Task: estimate the HSE06+D3 result for dicalcium cuprate (space group Immm).
Answer: net magnetic moment μ 0.00 μ_B/atom